Computed values

Pt3Au2Cu (P-3m1), -1% uniaxial strain along [1-100] by SevenNet-l3i5 (machine-learned potential) -> strain energy per atom 0.764 meV/atom, uniaxial stress σ (positive in tension) -1.547 GPa
HfZrAsP (R3m) by PET-OMat-S (machine-learned potential) (remark: without LO-TO splitting) -> highest phonon wavenumber at q = 0 (without LO–TO splitting) 372 cm^-1
tetragonal GaCuMg2Sr (I4mm) by PET-OMAD-S (machine-learned potential) -> ΔE_f -0.19 eV/atom
tetragonal Si3C (P-4m2), under biaxial strain of +1.6% in the (001) plane by Tersoff (force field) (remark: doubtful: it relaxed to a cell whose proportions differ from the given one's by over 8%) -> atomic volume 14.5 Å3/atom
tetragonal Ti2BaP2 (I4/mmm) by PET-OMat-S (machine-learned potential) -> lowest Γ-point phonon frequency excluding acoustic modes (imaginary reported as negative) 91.00 cm^-1
tetragonal Zn2CdMgO4 (I-42m) by HSE06 -> computed minimum direct band gap 2.474 eV
tetragonal BiAgF4 (P4/mmm) by TPSSh -> computed electronic band gap 3.06 eV
orthorhombic BiSnHgSb (I2_12_12_1) by r2SCAN -> DOS near E_F (about ±0.2 eV) 0.073 states/eV per atom